Crystal  Case  Functional  Remark  BDE at 298 K [kJ mol⁻¹]  ΔrS(298 K, 1 bar) [J/(mol K)]
gas-phase reaction Mo(cod)(CO)4 → Mo(CO)4 + cod  cod: 1,5-cyclooctadiene  PBE0-D3(BJ)  not checked against measurements  224.6  209